Simulation summary

With r2SCAN+rVV10, we obtain for 6H-rubidium magnesium hydride a net magnetic moment of 0.00 μB per atom.
Calculations on KUO2(AsO4) (Cmme, No. 67) with PBE yield a net magnetic moment of 0.00 μB per atom.
Calculations on sodium orthotantalate (P2/c, No. 13) with PBE yield a net magnetic moment of 0.00 μB per atom.
With PBE, we obtain for Ta(BO3)(TeO3) (P3, No. 143) a net magnetic moment of 0.00 μB per atom.
Calculations on lithium hexafluoroiridate(IV) (P-31m, No. 162) with r2SCAN yield a net magnetic moment of 0.00 μB per atom.
Calculations on NbSeCl (P21/m, No. 11) with r2SCAN+rVV10 yield a net magnetic moment of 0.00 μB per atom.
With r2SCAN, we obtain for RbHg2F6 (P4/mmm, No. 123) a net magnetic moment of 0.00 μB per atom.
Calculations on Bi2MnGaO6 (C2/c, No. 15) with r2SCAN+U+rVV10 (remark: the magnetic order is undecided) yield a net magnetic moment of 0.40 μB per atom.
With r2SCAN, we obtain for KNaThF6 (P-3, No. 147) a net magnetic moment of 0.00 μB per atom.
With r2SCAN, we obtain for MgBeAl2 (Cmcm) a net magnetic moment of 0.00 μB per atom.
Calculations on Lu4C3 (I-43d, No. 220) with r2SCAN yield a net magnetic moment of 0.00 μB per atom.
With r2SCAN+rVV10, we obtain for LiTaOF4 (C2/m, No. 12) a net magnetic moment of 0.00 μB per atom.
Calculations on Ta3B7 (C2/m, No. 12) with PBE yield a net magnetic moment of 0.00 μB per atom.
As measured, ZnO (P63mc) has a saturation moment per atom of 0.0045 μB (298 K, defect-induced, 480 nm sputtered oxygen-tuned film; thicker films diamagnetic, SQUID magnetometry). With r2SCAN+rVV10, we obtain for B3 zinc oxide a net magnetic moment of 0.00 μB per atom.
Calculations on iron dioxide (I-42d, No. 122) with r2SCAN yield a net magnetic moment of 0.00 μB per atom.
Calculations on KCaMnO4 (Fdd2) with r2SCAN+U (remark: the magnetic order is undecided) yield a net magnetic moment of 0.29 μB per atom.
With optB86b-vdW, we obtain for RhO(OH) (Pmn21) a net magnetic moment of 0.00 μB per atom.
Calculations on Mn2Co2GeSi (Pmc21) with r2SCAN yield a net magnetic moment of 1.33 μB per atom.
With PBE, we obtain for Li2EuSiO4 (I-42m, No. 121) a net magnetic moment of 0.88 μB per atom.
Calculations on Ba2MgB6O12 (R-3, No. 148) with r2SCAN yield a net magnetic moment of 0.00 μB per atom.
Calculations on LiInSn5 (I-4m2) with r2SCAN yield a net magnetic moment of 0.00 μB per atom.
Calculations on Gd2SiO4Te (Pbcm, No. 57) with r2SCAN yield a net magnetic moment of 0.00 μB per atom.
Calculations on HfOsSi (Amm2, No. 38) with r2SCAN yield a net magnetic moment of 0.00 μB per atom.
Calculations on Na2Cu4S3 (C2/m, No. 12) with r2SCAN yield a net magnetic moment of 0.00 μB per atom.